Calculated properties

compound  space group  case  observed  functional  result
BaPdF4  I4/mcm  -1.5% biaxial strain in the (110) plane  unstrained BaPdF4 (KBrF4 type, I4/mcm): a = 6.12, c = 10.981 Å, density 5.16 g/cm³ (X-ray)  PBE  cell length a 6.281 angstrom; length of lattice vector c 10.85 angstrom; ρ 4.964 g/cc; mean NN distance 2.110 angstrom; distance from palladium to the closest atom in its first coordination shell 1.994 angstrom; distance from palladium to the furthest atom in its first coordination sphere 1.997 angstrom
Li2BiNbO6  No. 146  -  -  PBE  ρ 5.994 g/cc; mean NN distance 1.984 angstrom; cell length a 5.281 angstrom; length of lattice vector c 14.17 angstrom; mean distance between the bismuth site and the 6 closest atoms 2.138 angstrom